DFT results

At the r²SCAN+U level, hexagonal CoO shows a density of 5.21 g/cm³ and an E_hull (compound itself excluded from the hull) of -72 meV per atom. Measurements on CoO (NaCl structure, Fm-3m) find a density of 6.438 g/cm³.

At the r²SCAN+rVV10 level, magnesium mercury cadmium selenide (MgHg2CdSe4) in I-42m, #121 shows a density of 6.32 g/cm³, an E_hull (compound itself excluded from the hull) of 28 meV per atom and a cohesive energy Ec of 2.58 eV atom⁻¹.

According to optB86b-vdW, PdTeSe in P3m1, #156 has a density of 7.84 g/cm³, an E_hull (compound itself excluded from the hull) of -7 meV per atom and an electronic DOS g(EF) of 0.47 per eV per atom.

At the r²SCAN+rVV10 level, monoclinic Bi2O3 shows a density of 9.52 g/cm³, an E_hull (compound itself excluded from the hull) of -50 meV per atom and a cohesive energy Ec of 4.07 eV atom⁻¹. In experiments on Bi2O3 (P21/c), the density is 9.37 g/cm³ (bismite) and the cohesive energy is 1735.6 kJ/mol, or 3.5977 eV per atom (298 K, enthalpy of atomisation at 298.15 K).

According to r2SCAN, Tb4ZnSe3 in I4/mmm has a density of 8.01 g/cm³, an E_hull (compound itself excluded from the hull) of 9 meV per atom and an electronic DOS g(EF) of 0.35 per eV per atom.

According to r2SCAN, Pt7Au intermetallic in Fm-3m, #225 has a density of 20.86 g/cm³, an E_hull (compound itself excluded from the hull) of 33 meV per atom, a cohesive energy Ec of 5.34 eV atom⁻¹ and an electronic DOS g(EF) of 1.45 per eV per atom.

According to rev-vdW-DF2, indium selenide (In3Se4) in R-3m, #166 has a density of 6.14 g/cm³, an E_hull (compound itself excluded from the hull) of -12 meV per atom and an electronic DOS g(EF) of 0.16 per eV per atom.

According to r²SCAN+rVV10, CuGePSe in Pca21, #29 has a density of 5.10 g/cm³, an E_hull (compound itself excluded from the hull) of 5 meV per atom and a cohesive energy Ec of 3.82 eV atom⁻¹.

According to HSEsol, strontium calcium yttrium antimonide (Sr8Ca15YSb16) in Cm, #8 has a density of 3.93 g/cm³ and an E_hull (compound itself excluded from the hull) of 28 meV per atom.

At the r2SCAN level, Ca2H3Br in P-3m1, #164 shows a density of 3.01 g/cm³, an E_hull (compound itself excluded from the hull) of 14 meV per atom and a cohesive energy Ec of 3.17 eV atom⁻¹.

At the r2SCAN level, Mg5Ga2 intermetallic in Ibam, #72 shows a density of 3.07 g/cm³, an E_hull (compound itself excluded from the hull) of -10 meV per atom, a cohesive energy Ec of 2.18 eV atom⁻¹ and an electronic DOS g(EF) of 0.35 per eV per atom.

At the r2SCAN level, Ga4GeSb2Te in I-42m, #121 shows a density of 5.41 g/cm³, an E_hull (compound itself excluded from the hull) of 5 meV per atom and a cohesive energy Ec of 3.05 eV atom⁻¹.

According to r2SCAN, Ga2SnTe in I-42d has a density of 5.35 g/cm³, an E_hull (compound itself excluded from the hull) of 36 meV per atom and a cohesive energy Ec of 2.99 eV atom⁻¹.

At the r²SCAN+rVV10 level, silver mercury indium telluride (AgHg2InTe4) in I-4, #82 shows a density of 6.91 g/cm³, an E_hull (compound itself excluded from the hull) of 3 meV per atom and a cohesive energy Ec of 2.41 eV atom⁻¹.

According to r²SCAN+U, Cu2NiTeO6 in I212121, #24 has a density of 6.24 g/cm³ and an E_hull (compound itself excluded from the hull) of 15 meV per atom.

According to r2SCAN, LiZnPS4 in I-4, #82 has a density of 2.57 g/cm³, an E_hull (compound itself excluded from the hull) of -11 meV per atom and a cohesive energy Ec of 3.40 eV atom⁻¹.